Calculated properties

LAK on r2SCAN geometries gives a Ga atom (bonded to 4 O; 3.07 Å from the defect) at an O vacancy (charge +2; the missing O was bonded to 3 Ga; nearest metals Ga at 1.6 Å, Ga at 2.1 Å, Ga at 2.2 Å, Ga at 3.1 Å and Ga at 3.3 Å) in amorphous Ga2O3 (remark: such values missed their lab check; a learned potential made the glass; includes a lasting rearrangement of the glass; the sign means little, as η is near 1) a NQCC C_Q for Ga-71 of -14.4 MHz.
rev-vdW-DF2 predicts that NH$_2$NH* dissociation into NH$_2$* and NH* on Ir(100) (remark: this method missed its lab check) has an activation barrier relative to the adsorbed reactant of 0.36 eV.